crystal	system	functional	remark	result
Pt-for-Ni substitution in amorphous Ni55W45	mean over sites	r²SCAN	not checked against measurements; a learned potential made the glass; only 1 site gave a value; sites were chosen for an easy hop of the host's atom	binding energy to a neighboring Ni vacancy (positive = attractive) -0.05 eV; migration energy for exchange with a neighbouring Ni vacancy 2.02 eV
La-for-Ni substitution in amorphous Ni50Ta50	mean over sites	PBEsol on r2SCAN geometries	not checked against measurements; a learned potential made the glass; some hops differ from the host atom's; only 1 site gave a value; sites were chosen for an easy hop of the host's atom	binding energy to a neighboring Ni vacancy (positive = attractive) 0.45 eV
K-for-Ni substitution in amorphous Ni50Ta50	mean over sites	RPBE on r2SCAN geometries	not checked against measurements; a learned potential made the glass; some hops differ from the host atom's; only 1 site gave a value; sites were chosen for an easy hop of the host's atom	binding energy to a neighboring Ni vacancy (positive = attractive) 0.14 eV
Ti-for-Ni substitution in amorphous Ni50Ta50	mean over sites	PBEsol on r2SCAN geometries	not checked against measurements; a learned potential made the glass; only 2 sites gave a value; sites were chosen for an easy hop of the host's atom	binding energy to a neighboring Ni vacancy (positive = attractive) 0.10 eV